Simulation summary

Within RPBE ΔSCF on r2SCAN+rVV10 geometries, a surface Al atom (bonded to 9 Al, and to O of the adsorbate; level with the adsorbate-free surface's top heavy atom; one of 4 alike) beside the adsorbed product of the step O2 → O* + O* (O2 dissociates at its O-O bond) on clean Al(111) (surface coverage 0.91 nm⁻²) (remark: its lab check passed, but had no case like this; the product may have lower forms) is found to have a core-level Al 2p3/2 binding energy (from the Fermi level, calibrated to one measured line) of 73.07 eV and a core-level Al 2p3/2 binding-energy shift (relative to the substrate's own line) of 0.42 eV.